{"formula": "amorphous oxide of Ga and Zn in the atomic ratio 5:1", "case": "O atom (bonded to 2 Ga and 2 Zn at 1.84 to 2.22 Å), defect-free, quenched sample 3", "xc": "HSE06 on r²SCAN geometries", "remark": "such values missed their lab check; a learned potential made the glass; the sign means little, as η is near 1", "C_Q(¹⁷O) [MHz]": 3.82}